Computed values

an intermediate of the gas-phase ligand exchange Co(acac)2 + AlH(CH3)2 → CoH(acac) + Al(acac)(CH3)2, quartet, with both the old and the new bonds; acac: acetylacetonate; ωB97X-D3(BJ); Co-O bond length (bond that breaks during the reaction) 2.00 Å; MBO(Co–O) for the bond broken during the reaction 0.56; Al-H bond length (bond that breaks during the reaction) 1.71 Å; MBO(Al–H) for the bond broken during the reaction 0.56; r(Co–H) for the bond made in the reaction 1.74 Å; Mayer bond order of the Co–H bond formed in the reaction 0.43